formula	space group	method	volume [Å³/atom]
Co2SiGe2	P-3m1	SCAN+rVV10	13
V2Pt	Fmmm	DFT-PBEsol	14